DFT results

- NbN (P-6m2), Rh on Nb's site: r2SCAN (remark: not checked against measurements) Rh impurity formation energy, referenced to bulk Rh and bulk Nb 3.88 eV
- Os (P63/mmc), interstitial N, most stable site, N next to 4 Os, N taken from N2 gas: PBEsol on rescaled r2SCAN geometries (remark: the same calculation in r2SCAN missed its lab check on heats of solution) energy of solution ΔE_sol (ZPE not included) 3.06 eV, solution energy E_sol with r²SCAN ZPE 3.13 eV
- NbAl3 (I4/mmm), Hf on Al's site, the lowest of the inequivalent sites: RPBE on r2SCAN geometries (remark: not checked against measurements) Hf impurity formation energy, referenced to bulk Hf and bulk Al 0.86 eV
- Ni₂Si (Pnma), substitutional antimony impurity at the silicon site (Sb_Si): optB86b-vdW on r2SCAN geometries (remark: not checked against measurements) Sb impurity formation energy, referenced to bulk Sb and bulk Si 2.05 eV
- an extra Ti atom in organosilicate glass (SiCOH) with one methyl group to each Si, charge +2, Fermi level at mid-gap, mean over cells' lowest sites: PBEsol on r2SCAN geometries (remark: not checked against measurements; the glass is a bond-switching model) solution energy with bulk titanium as the reference state 3.06 eV, E_sol (ref. free Ti atom) -2.76 eV
- an extra Ag atom in organosilicate glass (SiCOH) with one methyl group to three Si, charge 0, mean over cells' lowest sites: HSE06 on r2SCAN geometries (remark: not checked against measurements; the glass is a bond-switching model) E_sol (ref. free Ag atom) 0.09 eV
- AlRh (Pm3̄m), substitutional yttrium impurity at the aluminum site (Y_Al), chemical potentials bounded by the elemental phases or spontaneous vacancy formation, competing compounds not considered: RPBE on r2SCAN geometries (remark: not checked against measurements) Y impurity formation energy in the Rh-rich limit, referenced to bulk Y -0.42 eV, Y impurity formation energy in the Al-rich limit, referenced to bulk Y 1.17 eV
- AlTi₂C (P6₃/mmc), substitutional cadmium impurity at the aluminum site (Cd_Al): RPBE on r2SCAN geometries (remark: not checked against measurements) Cd impurity formation energy, referenced to bulk Cd and bulk Al 0.93 eV
- TiRu (Pm3̄m), substitutional manganese impurity at the titanium site (Mn_Ti), chemical potentials bounded by the elemental phases or spontaneous vacancy formation, competing compounds not considered: r2SCAN (remark: not checked against measurements; may not be converged with the cell's size) Mn impurity formation energy in the Ru-rich limit, referenced to bulk Mn -0.48 eV, Mn impurity formation energy in the Ti-rich limit, referenced to bulk Mn 1.22 eV
- W (Pm3̄n), interstitial iodine atom (Iᵢ), lowest-energy site, I coordinated by 9 W, host W displaced off-lattice, I referenced to HI with H₂ as by-product: r2SCAN+rVV10 on rescaled r2SCAN geometries (remark: not checked against measurements; the small cell strains the interstitial, raising its energy) energy of solution ΔE_sol (ZPE not included) 12.01 eV, solution energy E_sol with r²SCAN ZPE 12.04 eV
- AlOs (Pm3̄m), I trapped at a vacancy of Al, I with 8 Os and 6 Al neighbors, including Al vacancy formation, chemical potentials from gaseous I2 for I and the pure element for Al: r2SCAN (remark: not checked against measurements) energy of solution ΔE_sol (ZPE not included) 4.86 eV, heat of solution with zero-point correction 4.89 eV
- Ti₂CN (I4₁/amd), interstitial iridium atom (Irᵢ), ordered alloy: optB86b-vdW on r2SCAN geometries (remark: not checked against measurements) E_sol(Ir) vs. bulk Ir 9.59 eV
- a-As₂Se₃, one NO molecule, most stable site in a single supercell, center 2.7 Å from the nearest unperturbed host atom, shortest guest–host distance d(N–Se) = 2.91 Å: r2SCAN+rVV10 (remark: not checked against measurements; a learned potential made the glass; the search can miss sites where the gas takes an electron or reacts) E_sol (vs. free gas, < 0 if bound) -0.31 eV, ΔZPE of dissolution 0.03 eV
- HfB2 (P6/mmm), Sn on Hf's site: r2SCAN (remark: not checked against measurements; may not be converged with the cell's size) Sn impurity formation energy, referenced to bulk Sn and bulk Hf 7.28 eV
- Co-atom interstitial in amorphous SiCN:H film material with hydrogen concentration of 21 at.%, charge 0 e, most stable site in each amorphous cell, cell-averaged: PBEsol on r2SCAN geometries (remark: not checked against measurements; the glass is a bond-switching model; the guest binds to a flaw of the glass in some cells; the glass settled further in some cells) solution energy with bulk cobalt as the reference state 1.00 eV, E_sol (ref. free Co atom) -4.82 eV
- AlSc (Pm3̄m), substitutional gallium impurity at the scandium site (Ga_Sc): optB86b-vdW on r2SCAN geometries (remark: not checked against measurements) Ga impurity formation energy, referenced to bulk Ga and bulk Sc 1.06 eV